Calculated properties

We ran PBEsol on HSE06 geometries on Rh_Ga in indium gallium zinc oxide (space group P2/m) (Ga and Zn ordered in rows, charge +1, spin 1/2, about Cs symmetry, nucleus: Rh with 5 O at 1.86 to 2.05 Å, part of the defect and with the most spin) (remark: transition-metal guests' couplings missed their lab check; the orbital term is left out, and may be large) and found that its isotropic ¹⁰³Rh hyperfine coupling a is 27.7 MHz and its axial ¹⁰³Rh hyperfine coupling b (A∥ = a + 2b) is 22.6 MHz.

When Rhᵢ in elemental silicon-I (charge 0, spin 1/2, about C2v symmetry, nucleus: Rh with 10 Si at 2.41 to 2.89 Å, part of the defect and with the most spin) is calculated with DFT-HSE06 (remark: transition-metal guests' couplings missed their lab check; sensitive to the k-mesh; the orbital term is left out, and may be large), the isotropic ¹⁰³Rh hyperfine coupling a is 33.7 MHz and the axial ¹⁰³Rh hyperfine coupling b (A∥ = a + 2b) is 14.1 MHz.